We ran vdW-DF3-opt2 on Li3AgH2 in P-3m1 and found that its ΔE_f is -0.35 eV/atom.

We ran rev-vdW-DF2 on tetragonal Tl2ReNCl4 in P4mm and found that its ΔE_f is -0.78 eV/atom.

When Ca2NiTiO6 in C2/m is calculated with DFT-r2SCAN, the ΔE_f is -2.64 eV/atom.

We ran DFT-r2SCAN on cubic CuAu2Zn in Fm-3m and found that its ΔE_f is -0.15 eV/atom.

We ran DFT-r2SCAN on trigonal Pb3Zn17S17 in P3m1 and found that its ΔE_f is -0.88 eV/atom.

We ran DFT-r2SCAN on Y3P2Se in Immm and found that its ΔE_f is -2.01 eV/atom.

When tetragonal HgIn2SiTe4 in I-42m is calculated with r2SCAN+rVV10, the ΔE_f is -0.16 eV/atom.

When trigonal Ga4GeSiS4 in P3m1 is calculated with r2SCAN+D4, the ΔE_f is -0.59 eV/atom.

When tetragonal La2AcTl in P4/mmm is calculated with r2SCAN+rVV10, the ΔE_f is -0.28 eV/atom.

When orthorhombic Zn2Ge2AsP3 in Fmm2 is calculated with r2SCAN+D4, the ΔE_f is -0.24 eV/atom.

We ran DFT-r2SCAN on MgTiF6 in Fm-3m and found that its ΔE_f is -3.76 eV/atom.

We ran DFT-r2SCAN on rhombohedral AuRhS2 in R-3m and found that its ΔE_f is -0.50 eV/atom.